HSE06 predicts that near-interface oxygen vacancy in a-La2O3/a-HfO2 (0.5 Å into the amorphous La2O3 from interface 1, total charge 0, reaction: the O vacancy + H2 → 2 H on its cations) (remark: one path at one site in one model; the start was held apart, and is no minimum; the H2 is bound to the site; not checked against measurements) has a ΔE = E_final − E_initial of -2.34 eV.
HISS predicts that an O vacancy near the interface of SiO2 on Si0.75Ge0.25(001) strained to Si (5.7 Å into the amorphous SiO2 from interface 1, total charge 0, reaction: Si-Si + HCl → Si-Cl + H-Si) (remark: one path at one site in one model; an end point may not be fully relaxed; may include a change elsewhere in the stack; the reactants have a lower arrangement; not checked against measurements) has a ΔE = E_final − E_initial of -1.69 eV.